Calculated properties

formula	case	theory	result
second transition state in the aqueous cleavage of the Si-N bond of Si(NHSiH3)2(OH)-NHSiH3 (a cluster model of silicon nitride) by OH⁻ with N(CH3)4⁺	3 further explicit waters, etchant at 1 mol/L, its parts already together, associative path; at this point: H transfer	B3LYP-D4/C-PCM	Si-N distance (bond to the leaving group) 1.951 Å; magnitude of the imaginary frequency 1069 cm-1
fifth transition state in the aqueous cleavage of the Si-N bond of Si(NH2)2(OH)-NHSiH3 (a cluster model of silicon nitride) by HF with H3O⁺	3 further explicit waters, etchant at 1 mol/L, its parts already together, associative path; at this point: Si-N breaks	B3LYP-D4/C-PCM	Si-N distance (bond to the leaving group) 2.977 Å; magnitude of the imaginary frequency 46 cm-1
gas-phase reaction Si(CH3)3(NHSi(CH3)3) + Si(OH)(NH2)3 → Si(CH3)3(OSi(NH2)3) + Si(CH3)3(NH2)	second reactant: a molecular model of a silanol on nitride; surface modeled: silicon nitride	ωB97X-D3(BJ)	Si-N distance (reacting bond in the first reactant) 1.73 Å; Si-N Mayer bond order (reacting bond in the first reactant) 1.08; Hirshfeld charge on the Si at the reaction site in the first reactant 0.42 e; H-O distance (reacting bond in the second reactant) 0.96 Å; H-O Mayer bond order (reacting bond in the second reactant) 0.94
fourth intermediate in the aqueous cleavage of the Si-N bond of Si(NH2)F2-NH2 (a cluster model of silicon nitride) by acid hydrolysis with H3O⁺	3 further explicit waters, etchant at 1 mol/L, associative path; at this point: adduct	B3LYP-D4/C-PCM	Si-N distance (bond to the leaving group) 1.898 Å; Si-O distance (new bond) 1.625 Å; angle between the new bond and the bond to the leaving group 96 degrees
TS2 for cleavage of the Si–N bond of SiF3–NHSiH3 (silicon nitride cluster model) by aqueous HCl	3 further explicit waters, etchant at 1 mol/L, its parts already together, associative path; at this point: 2 H transfers	B3LYP-D4/C-PCM	Si-N distance (bond to the leaving group) 1.771 Å; magnitude of the imaginary frequency 912 cm-1
fourth intermediate in the aqueous cleavage of the Si-N bond of SiF3-NHSiH3 (a cluster model of silicon nitride) by NH2O⁻	3 further explicit waters, etchant at 1 mol/L, associative path; at this point: adduct	B3LYP-D4/C-PCM	Si-N distance (bond to the leaving group) 1.838 Å
second transition state in the aqueous cleavage of the Si-N bond of Si(CH3)3-NHSiH3 (a cluster model of SiCN) by acid hydrolysis with H3O⁺	3 further explicit waters, etchant at 1 mol/L, associative path; at this point: Si-N breaks	B3LYP-D4/C-PCM	Si-N distance (bond to the leaving group) 2.570 Å; magnitude of the imaginary frequency 63 cm-1
gaseous Si(NHtBu)⁺	singlet, cation of: (tert-butylamido)silicon	ωB97X-D3(BJ)	Si-N distance 1.647 Å
second transition state in the aqueous cleavage of the Si-N bond of Si(OH)2-NH in the ring Si(OH)2NH(SiH2NH) (a cluster model of silicon nitride) by F⁻	3 further explicit waters, etchant at 1 mol/L, associative path; at this point: Si-N breaks and 2 H transfers	B3LYP-D4/C-PCM	Si-N distance (bond to the leaving group) 1.977 Å; magnitude of the imaginary frequency 1011 cm-1
first transition state for Si-N bond cleavage in the silicon nitride cluster model Si(NH2)(OH)2-NHSiH3 by HF in water	3 further explicit waters, etchant at 1 mol/L, associative path; at this point: Si-F forms	B3LYP-D4/C-PCM	Si-N distance (bond to the leaving group) 1.693 Å; magnitude of the imaginary frequency 97 cm-1; Si-F distance (forming bond) 2.427 Å; angle between the forming bond and the bond to the leaving group 76 degrees
first intermediate in the aqueous cleavage of the Si-N bond of Si(OSiH3)(NH2)2-NHSiH3 (a cluster model of silicon oxynitride) by HF	3 further explicit waters, etchant at 1 mol/L, associative path; at this point: adduct	B3LYP-D4/C-PCM	Si-N distance (bond to the leaving group) 1.730 Å; Si-F distance (new bond) 1.732 Å; angle between the new bond and the bond to the leaving group 91 degrees
INT2 for Si–N cleavage by H3PO4 in the SiCN cluster model Si(NH2)3-N(CH3)SiH3 in aqueous solution	3 further explicit waters, etchant at 1 mol/L, associative path; at this point: adduct	B3LYP-D4/C-PCM	Si-N distance (bond to the leaving group) 1.973 Å; Si-O distance (new bond) 1.643 Å; angle between the new bond and the bond to the leaving group 85 degrees
the third transition state in the aqueous cleavage of the Si-N bond of Si(NH2)F2-NHSiH3 (a cluster model of silicon nitride) by H3PO4	3 further explicit waters, etchant at 1 mol/L, associative path; at this point: H transfer	B3LYP-D4/C-PCM	Si-N distance (bond to the leaving group) 1.840 Å; magnitude of the imaginary frequency 423 cm-1
the product complex of the gas-phase reaction NH3 + Si(OCH3)(OSiH3)3 → CH3OH + Si(NH2)(OSiH3)3	singlet; second reactant: a molecular model of a methoxy group; surface modeled: silica	ωB97X-D3(BJ)	Si-N distance (bond that the reaction forms) 1.73 Å; Si-N Mayer bond order (bond that the reaction forms) 1.20
gaseous Si(NSi2H6)⁻	triplet, anion of: (disilylamido)silicon	ωB97X-D3(BJ)	Si-N distance (center to ligand) 1.864 Å
transition state of the first step of aqueous silicon–nitrogen bond cleavage by HF2⁻ in the silicon nitride model compound Si(NHSiH3)3–NH2	3 further explicit waters, etchant at 1 mol/L, associative path; at this point: Si-F forms	B3LYP-D4/C-PCM	Si-N distance (bond to the leaving group) 1.840 Å; magnitude of the imaginary frequency 72 cm-1; Si-F distance (forming bond) 2.403 Å; angle between the forming bond and the bond to the leaving group 76 degrees
the third transition state in the aqueous cleavage of the Si-N bond of Si(NHSiH3)3-NH2 (a cluster model of silicon nitride) by HF with H3O⁺	3 further explicit waters, etchant at 1 mol/L, its parts already together, associative path; at this point: Si-N breaks	B3LYP-D4/C-PCM	Si-N distance (bond to the leaving group) 2.828 Å; magnitude of the imaginary frequency 61 cm-1
second transition state in the aqueous cleavage of the Si-N bond of Si(NHSiH3)2(NH2)-NHSiH3 (a cluster model of silicon nitride) by water	3 further explicit waters, in pure water, associative path; at this point: 2 H transfers	B3LYP-D4/C-PCM	Si-N distance (bond to the leaving group) 1.926 Å; magnitude of the imaginary frequency 955 cm-1
fourth transition state in the aqueous cleavage of the Si-N bond of Si(NHSiH3)2F-NHSiH3 (a cluster model of silicon nitride) by HF with H3O⁺	3 further explicit waters, etchant at 1 mol/L, its parts already together, associative path; at this point: H transfer	B3LYP-D4/C-PCM	Si-N distance (bond to the leaving group) 1.769 Å; magnitude of the imaginary frequency 445 cm-1
first intermediate of Si-N bond cleavage by HF2⁻ in the silicon nitride cluster model Si(OH)2F-NHSiH3 in aqueous solution	3 further explicit waters, etchant at 1 mol/L, associative path; at this point: adduct	B3LYP-D4/C-PCM	Si-N distance (bond to the leaving group) 1.728 Å
second transition state in the aqueous cleavage of the Si-N bond of Si(NH2)2F-NHSiH3 (a cluster model of silicon nitride) by water (helped by NH4⁺)	3 further explicit waters, etchant at 1 mol/L, associative path; at this point: H transfer	B3LYP-D4/C-PCM	Si-N distance (bond to the leaving group) 1.723 Å; magnitude of the imaginary frequency 1072 cm-1
intermediate minimum on the reaction profile for Si–N scission by OH⁻ in the water-solvated SiCN model cluster Si(CH3)(OH)2-NHSiH3	3 further explicit waters, etchant at 1 mol/L, associative path; at this point: adduct	B3LYP-D4/C-PCM	Si-N distance (bond to the leaving group) 1.778 Å
fifth transition state in the aqueous cleavage of the Si-N bond of Si(NH2)3-NHBH2 (a cluster model of SiBN) by HF with H3O⁺	3 further explicit waters, etchant at 1 mol/L, its parts already together, associative path; at this point: Si-N breaks and 2 H transfers	B3LYP-D4/C-PCM	Si-N distance (bond to the leaving group) 2.503 Å; magnitude of the imaginary frequency 91 cm-1
first intermediate of the wet-etch step in which aqueous H3PO4 breaks the Si-N bond of the silicon nitride cluster Si(NH2)F2-NH2	3 further explicit waters, etchant at 1 mol/L, associative path; at this point: adduct	B3LYP-D4/C-PCM	Si-N distance (bond to the leaving group) 1.678 Å; Si-O distance (new bond) 1.921 Å; angle between the new bond and the bond to the leaving group 90 degrees
fourth intermediate in the aqueous cleavage of the Si-N bond of Si(NH2)3-NHSiH3 (a cluster model of silicon nitride) by OH⁻ with N(CH3)4⁺	3 further explicit waters, etchant at 1 mol/L, its parts already together, associative path; at this point: adduct	B3LYP-D4/C-PCM	Si-N distance (bond to the leaving group) 2.017 Å; Si-O distance (new bond) 1.612 Å; angle between the new bond and the bond to the leaving group 95 degrees
second transition state in the aqueous cleavage of the Si-N bond of SiCl(OH)2-NHSiH3 (a cluster model of nitride with leftover Cl) by water (helped by H3PO4)	3 further explicit waters, etchant at 1 mol/L, associative path; at this point: 2 H transfers	B3LYP-D4/C-PCM	Si-N distance (bond to the leaving group) 1.787 Å; magnitude of the imaginary frequency 923 cm-1
second transition state in the aqueous cleavage of the Si-N bond of SiH-NH at a corner of the cage Si4(NH)6, whose other corners bear H (a cluster model of silicon nitride) by F⁻	3 further explicit waters, etchant at 1 mol/L, associative path; at this point: H transfer	B3LYP-D4/C-PCM	Si-N distance (bond to the leaving group) 1.977 Å; magnitude of the imaginary frequency 1070 cm-1
fourth transition state in the aqueous cleavage of the Si-N bond of Si(NH2)2(OH)-NHSiH3 (a cluster model of silicon nitride) by H2F3⁻	3 further explicit waters, etchant at 1 mol/L, associative path; at this point: H transfer	B3LYP-D4/C-PCM	Si-N distance (bond to the leaving group) 1.904 Å; magnitude of the imaginary frequency 740 cm-1
fifth transition state in the aqueous cleavage of the Si-N bond of Si(NH2)3-N(SiH3)2 (a cluster model of silicon nitride) by two HF	3 further explicit waters, etchant at 1 mol/L, its parts already together, associative path; at this point: Si-N breaks	B3LYP-D4/C-PCM	Si-N distance (bond to the leaving group) 2.633 Å; magnitude of the imaginary frequency 82 cm-1
the first transition state in the aqueous cleavage of the Si-N bond of Si(NH2)3-NHSiH3 (a cluster model of silicon nitride) by OH⁻	3 further explicit waters, etchant at 1 mol/L, associative path; at this point: Si-O forms	B3LYP-D4/C-PCM	Si-N distance (bond to the leaving group) 1.738 Å; magnitude of the imaginary frequency 152 cm-1; Si-O distance (forming bond) 2.472 Å; angle between the forming bond and the bond to the leaving group 80 degrees
transition state of the first step of aqueous silicon–nitrogen bond cleavage by H2F3⁻ in the silicon nitride model compound SiF3–N(SiH3)2	3 further explicit waters, etchant at 1 mol/L, associative path; at this point: Si-F forms	B3LYP-D4/C-PCM	Si-N distance (bond to the leaving group) 1.684 Å; magnitude of the imaginary frequency 86 cm-1; Si-F distance (forming bond) 2.440 Å; angle between the forming bond and the bond to the leaving group 82 degrees
TS3 of the aqueous Si(NH2)3-NHSiH3 + HF2⁻ reaction (Si–N cleavage, cluster model of SiN_x)	3 further explicit waters, etchant at 1 mol/L, associative path; at this point: H transfer	B3LYP-D4/C-PCM	Si-N distance (bond to the leaving group) 2.019 Å; magnitude of the imaginary frequency 461 cm-1